Computed values

Compound & Functional & Work of separation [J/m²] & Shortest distance across [Å] & Contact potential [eV] \\
\hline
LaZn5(10-10) [P6/mmm]/CuSe2(010) [Pnnm] stack & r2SCAN+rVV10 & 2.63 & 2.34 & -1.38 \\